Simulation summary

DD-PBE0 on HSE06 geometries gives La on Hf's site next to Ta on Hf's site in monoclinic HfO2 [P21/c] (charge +1, spin 1/2, about C1 symmetry, nucleus: Hf with 7 O at 2.03 to 2.28 Å, 3.89 Å from the atom with the most spin) a Voronoi spin population of the atom of 0.004 electrons.
DD-PBE0 on HSE06 geometries gives Cu on La's site in hexagonal La2O3 [P-3m1] (charge -1, spin 1/2, about Cs symmetry, nucleus: La with 7 O at 2.33 to 2.95 Å, 4.01 Å from the atom with the most spin) a Voronoi spin population of the atom of 0.003 electrons.
HSE gives the Ga_Si–Cr_i complex in silicon-I (charge 0, spin 5/2, about C3v symmetry, nucleus: Si with 4 Si at 2.32 to 2.42 Å and 1 Cr at 2.50 Å, 2.5 Å from the atom with the most spin, mean of 3 alike) a Voronoi spin population of the atom of 0.088 electrons, an atomic s spin population ρ_s (PAW sphere) of -0.005 electrons, a spin-up minus spin-down p occupation in the atom's PAW sphere of 0.014 electrons and an integrated d spin density inside the atomic PAW sphere of 0.010 electrons.
DD-PBE0 on HSE06 geometries gives La on Hf's site next to interstitial H in HfZrO4 [Pc] (polar orthorhombic phase, Hf and Zr in alternate (001) planes, charge -1, spin 1/2, about C1 symmetry, nucleus: La with 8 O at 2.23 to 2.96 Å and 1 H at 2.46 Å, part of the defect, 3.43 Å from the atom with the most spin) (remark: this charge is never the stable one) a Voronoi spin population of the atom of 0.040 electrons.
DD-PBE0 on HSE06 geometries gives the Ga_As–Zn_Ga complex in zinc blende gallium(III) arsenide [No. 216] (charge 0, spin 1/2, about Cs symmetry, nucleus: Ga with 1 Ga at 2.40 Å and 3 As at 2.44 to 2.49 Å, 2.4 Å from the atom with the most spin) (remark: probably depends on the cell's size) a Voronoi spin population of the atom of 0.000 electrons.
r2SCAN on HSE06 geometries predicts that interstitial Si in 4H-SiC [P63mc] (4H polytype, charge +1, spin 1/2, about C1 symmetry, nucleus: C with 4 Si at 1.82 to 1.89 Å, 3.71 Å from the atom with the most spin) (remark: this charge is never the stable one; probably depends on the cell's size; sensitive to the k-mesh) has a Voronoi spin population of the atom of 0.011 electrons.
PBEsol on HSE06 geometries gives Ga_P in zinc blende gallium(III) phosphide [No. 216] (charge -1, spin 1/2, about Cs symmetry, nucleus: P with 4 Ga at 2.35 to 2.37 Å, 3.97 Å from the atom with the most spin) a Voronoi spin population of the atom of 0.032 electrons.
PBEsol on HSE06 geometries predicts that the Cl_O–H_i complex in monoclinic zirconium oxide [No. 14] (charge -1, spin 1/2, on the O site with 3 Zr at a mean 2.09 Å, about C1 symmetry, nucleus: Zr with 7 O at 2.05 to 2.28 Å, 3.17 Å from the atom with the most spin) has a Voronoi spin population of the atom of 0.120 electrons.
PBEsol on HSE06 geometries predicts that interstitial Ir in wurtzite GaN [P63mc] (charge 0, spin 1/2, about Cs symmetry, nucleus: Ga with 4 N at 1.91 to 2.06 Å and 1 Ir at 2.43 Å, 2.43 Å from the atom with the most spin, mean of 2 alike) has a Voronoi spin population of the atom of 0.014 electrons.
HSE predicts that Mn_i in diamond-cubic germanium (at the measured lattice, charge +1, spin 2, about C3v symmetry, nucleus: Ge with 4 Ge at 2.45 to 2.51 Å and 1 Mn at 2.86 Å, 2.86 Å from the atom with the most spin, mean of 3 alike) has a Voronoi spin population of the atom of 0.013 electrons, an atomic s spin population ρ_s (PAW sphere) of 0.003 electrons and a spin-up minus spin-down p occupation in the atom's PAW sphere of 0.007 electrons.
r2SCAN on HSE06 geometries gives the F_O–Ti_Ga complex in monoclinic gallia (charge +1, spin 1/2, on the O site with 3 Ga at a mean 1.91 Å and the Ga site with 6 O at a mean 2.00 Å, about C1 symmetry, nucleus: Ti with 5 O at 1.95 to 2.14 Å and 1 F at 2.14 Å, part of the defect and with the most spin) a Voronoi spin population of the atom of 0.896 electrons.